First-principles data

When tetragonal LaAsO₄ (I4₁/amd) (temperature: 300) is calculated with Boltzmann equation in PET-MAD, on a structure that the potential relaxed and DFT didn't, the mean lattice thermal conductivity κL at room temperature (BTE, machine learning potential) is 8.92 W/(m·K), the lattice thermal conductivity (LTC) along the highest-LTC direction, MLFF-based BTE, 300 K is 12.26 W/(m·K), the smallest eigenvalue of κ_lat (ML potential, phonon BTE, T = 300 K) is 7.24 W/(m·K), the max/min LTC anisotropy at room temperature (MLIP-BTE) is 1.69, the isotopically pure mean κL at room temperature (MLIP, BTE) is 8.93 W/(m·K) and the mean relative phonon linewidth at room temperature (BTE, machine-learning potential) is 1.33 %.
We ran Boltzmann equation in PET-MAD, on a structure that the potential relaxed and DFT didn't on orthorhombic PdPtS₂ (Pmmm) (temperature: 300) and found that its mean lattice thermal conductivity κL at room temperature (BTE, machine learning potential) is 44.45 W/(m·K), its lattice thermal conductivity (LTC) along the highest-LTC direction, MLFF-based BTE, 300 K is 55.38 W/(m·K), its smallest eigenvalue of κ_lat (ML potential, phonon BTE, T = 300 K) is 36.83 W/(m·K), its max/min LTC anisotropy at room temperature (MLIP-BTE) is 1.50, its isotopically pure mean κL at room temperature (MLIP, BTE) is 47.42 W/(m·K) and its mean relative phonon linewidth at room temperature (BTE, machine-learning potential) is 0.30 %.